- InAlP2 (P-4m2) with Cd on 3.12% of the Al sites (3.4×10²⁰ cm⁻³), ordered alloy, periodic array of neutral dopants, at the undoped r2SCAN lattice, no spin-orbit coupling: r2SCAN meta-GGA (remark: the same calculation in HSE06 missed its lab check) optical effective mass of holes m*_opt 0.619 m0, ω_p (unscreened) 0.871 eV
- cubic BN (F-43m) with C/(C+N) = 6.25% (5.3×10²¹ cm⁻³), neutral dopants on a regular lattice, r2SCAN cell of the dopant-free crystal, SOC off: TASK on r2SCAN geometries (remark: the same calculation in HSE06 missed its lab check; the mass is rough, as the band is strongly mixed) optical effective mass of holes m*_opt 0.744 m0, ω_p (unscreened) 3.14 eV
- F-43m phase of BAs with Mg-for-B substitution at 3.12% of the B positions (doping level 1.1×10²¹ cm⁻³), neutral dopants on a regular lattice, r2SCAN cell of the dopant-free crystal, SOC off: LAK on r2SCAN geometries (remark: the same calculation in HSE06 missed its lab check; the mass is rough, as the band is strongly mixed) optical effective mass of holes m*_opt 0.417 m0, ω_p (unscreened) 1.94 eV
- 2H-WS2:Sb (P63/mmc, [Sb] = 7.7×10²⁰ cm⁻³, 2.08% of S sites), bulk layered material, ordered neutral dopants, lattice constants fixed at pristine r2SCAN+rVV10 values, SOC neglected: r2SCAN on r2SCAN+rVV10 geometries (remark: the same calculation in HSE06 missed its lab check) optical effective mass of holes m*_opt 0.931 m0, ω_p (unscreened) 1.07 eV
- F-43m phase of BAs with Si-for-As substitution at 3.12% of the As positions (doping level 1.1×10²¹ cm⁻³), neutral dopants on a regular lattice, r2SCAN cell of the dopant-free crystal, SOC off: HSE06 on r2SCAN geometries (remark: this method missed its lab check) optical effective mass of holes m*_opt 0.355 m0, ω_p (unscreened) 2.11 eV
- SiGe (F-43m) with Be replacing 3.12% of the Ge atoms (7.3×10²⁰ cm⁻³), ordered alloy, periodically repeated neutral dopants, lattice constants fixed at the undoped r2SCAN values, no SOC: TASK on r2SCAN geometries (remark: the same calculation in HSE06 missed its lab check) optical effective mass of holes m*_opt 0.326 m0, ω_p (unscreened) 2.49 eV
- F-43m phase of BP with Ge-for-P substitution at 6.25% of the P positions (doping level 2.7×10²¹ cm⁻³), neutral dopants on a regular lattice, r2SCAN cell of the dopant-free crystal, SOC off: TASK on r2SCAN geometries (remark: the same calculation in HSE06 missed its lab check) optical effective mass of holes m*_opt 0.411 m0, ω_p (unscreened) 3.00 eV
- γ-InSe (R3m) with 6.25 % of the In atoms substituted by Cd, i.e. 1.1×10²¹ Cd per cm³, bulk layered crystal, periodic neutral dopants, site beside 3 Se and 1 In (lower half of its layer, along z), undoped r2SCAN+rVV10 lattice, site symmetry 3m, no SOC: r2SCAN on r2SCAN+rVV10 geometries (remark: the same calculation in HSE06 missed its lab check; another form is close in energy, and other methods may prefer it; the mass is rough, as the band is strongly mixed) optical effective mass of holes m*_opt 0.701 m0, ω_p (unscreened) 1.44 eV